| formula | space group | case | method | remark | result |
|---|---|---|---|---|---|
| CaAl2O4 | P21/c | Ca on Al's site, site 4e at 0.3 0.1 0.89 | HSE | - | (+2/+1) CTL above the VBM 0.03 eV; (+2/+1) CTL below the CBM 6.23 eV; (+1/-1) CTL above the VBM 1.96 eV; (+1/-1) CTL below the CBM 4.30 eV |
| monoclinic hafnium oxide | - | Ba_Hf-Mg_Hf complex | HSE | the host may rearrange around Ba_Hf–Mg_Hf(-2) | (-2/-4) CTL above the VBM 2.64 eV; (-2/-4) CTL below the CBM 3.04 eV |